DFT results

| crystal | space group | system | functional | remark | result |
|---|---|---|---|---|---|
| Cu$_{2}$SnTe$_{3}$ | Imm2, no. 44 | (010) plane strained biaxially by +1% | r²SCAN | - | density of states within about 0.2 eV of the Fermi level 0.105 states/eV per atom; energy relative to the unstrained cell 1.750 meV/atom; mean in-plane stress, positive in tension 0.958 GPa |
| B27 TiSi | - | +4.5% [001]/[010] shear strain | r²SCAN | - | density of states within about 0.2 eV of the Fermi level 0.284 states/eV per atom; energy relative to the unstrained cell 9.335 meV/atom; shear stress 4.468 GPa |
| CaPb3 | Pm-3m | - | mBEEF | doubtful | density of states within about 0.2 eV of the Fermi level 0.485 states/eV per atom; mean Fermi velocity 4.915 10⁵ m/s |
| CoCuIn | I4mm | at 4 GPa | HISS | - | density of states within about 0.2 eV of the Fermi level 0.229 states/eV per atom; mean Fermi velocity 9.726 10⁵ m/s |
| Mn$_{6}$PtPd | Fm$\bar{3}$m, no. 225 | - | PBEsol+SOC | - | density of states within about 0.2 eV of the Fermi level 1.292 states/eV per atom; largest spin moment on one atom 0.474 μB; largest orbital moment on one atom, in size 0.017 μB |
| WAlF$_{6}$ | Fm$\bar{3}$m, no. 225 | - | PBEsol | - | density of states within about 0.2 eV of the Fermi level 1.756 states/eV per atom |
| Pb2SiGe2 | Cm | - | MVS | doubtful: the k-mesh, or the interpolation on it, may be too coarse | density of states within about 0.2 eV of the Fermi level 0.142 states/eV per atom |
| Au5Sn | R32 | +3% biaxial strain in the (0001) plane | HISS+SOC | doubtful: the k-mesh, or the interpolation on it, may be too coarse | density of states within about 0.2 eV of the Fermi level 0.266 states/eV per atom |
| Al2Te5 | C2/m | on the lattice of Tl2Te5 | r²SCAN | - | density of states within about 0.2 eV of the Fermi level 0.319 states/eV per atom |
| LaCuGe | P-6m2 | -0.75% biaxial strain in the (0001) plane | SCAN | - | density of states within about 0.2 eV of the Fermi level 0.675 states/eV per atom; mean Fermi velocity 2.497 10⁵ m/s; energy relative to the unstrained cell 2.522 meV/atom; mean in-plane stress, positive in tension -1.651 GPa |
| Dy$_{2}$BiO$_{2}$ | I4/mmm, no. 139 | pressurized to 5 GPa | PBEsol | - | density of states within about 0.2 eV of the Fermi level 2.789 states/eV per atom; spin polarisation near the Fermi level -95.69 %; largest spin moment on one atom 4.758 μB |
| LaRu$_{2}$SiP | I4mm, no. 107 | - | PBEsol | - | density of states within about 0.2 eV of the Fermi level 0.440 states/eV per atom |